First-principles data

Formula	System	Method	Remark	Result
α-cristobalite SiO2(101) with 4.9 single silanols per nm²	band of the O-H stretch of weakly hydrogen-bonded OH bonded to Si (the higher in wavenumber of 2 such; one mode per cell) at the reacting site before the step Ga-O-H* + HfCl4 → Ga-O-HfCl3* + HCl (earlier: GaMe3 binds at O-H and loses Me as CH4, then H2O replaces the grafted group's Me with OH, releasing CH4 (twice)), 1.6 nm² cell	rev-vdW-DF2	not checked against measurements	infrared intensity (per cell, field normal to the surface) 2.5 km/mol
AlN(10-10) passivated with one NH2 group on every outermost Al and one H atom on every outermost N	band of the symmetric N-H stretch of NH2 bonded to Al and Hf (one mode per cell) at the reacting site before the step N-H* + N-Hf(NH2)3* → (N)2Hf(NH2)2* + NH3 (earlier: HfCl4 binds at N-H and loses Cl as HCl, then NH3 replaces the grafted group's Cl with NH2, releasing HCl (three times)), 0.9 nm² cell	rev-vdW-DF2	not checked against measurements	infrared intensity (per cell, field normal to the surface) 2.4 km/mol
β-Si3N4(0001) with 6.0 NH2/nm² and 6.0 NH/nm²	band of the free N-H stretch of hydrogen-bonded NH2 bonded to Hf and Si (one mode per cell) at the reacting site after the step N-H* + HfBr4 → N-HfBr3* + HBr, 1.5 nm² cell	DFT (PBEsol)	not checked against measurements; the product may have lower forms; rough, from few k-points	infrared intensity (per cell, summed over both in-plane directions) 48 km/mol
bare Mo(110)	band of the antisymmetric deformation of CH3 bonded to Al and Mo (the lower in wavenumber of 2 such; one mode per cell) at the reacting site after the step AlHMe2 → AlMe2* + H*, 1.1 nm² cell	rev-vdW-DF2	not checked against measurements; the product may have lower forms	infrared intensity (per cell, field normal to the surface) 0.1 km/mol
otherwise H-terminated Si(001)-2×1	band of the bend of SiH bonded to three Si (2 modes per cell) at the reacting site after the step H2O(g) → OH* + H* (at the two atoms of one dimer (bare Si and bare Ge)), 2.4 nm² cell	DFT (PBEsol)	not checked against measurements; the product may have lower forms; rough, from few k-points	infrared intensity (per cell, summed over both in-plane directions) 600 km/mol
hydroxylated m-HfO2(-111) surface (OH coverage: 2.3 nm⁻² terminal, 2.3 nm⁻² bridging)	band of the O-H stretch of OH bonded to Hf (one mode per cell) at the reacting site before the step O-H* + RuCp2 → O-Ru(C5H5)* + CpH, 1.3 nm² cell	rev-vdW-DF2	not checked against measurements	infrared intensity (per cell, field normal to the surface) 9.3 km/mol